Computed values

Within B3LYP-D4/C-PCM, the first transition state for In-N bond cleavage by HF with H₃O⁺ in the InN cluster model InF₂(H₂O)-NHIn(OH)₂(H₂O) in water (3 further explicit waters, etchant at 1 mol/L, its parts already together, a path on which the metal first binds the new group; at this point: In-F forms) is found to have an In-N bond distance (bond to the leaving group) of 2.150 Å, a magnitude of the unstable-mode frequency of 111 1/cm, an incipient In–F bond length of 2.854 Å and an angle between the forming bond and the leaving-group bond of 91 °.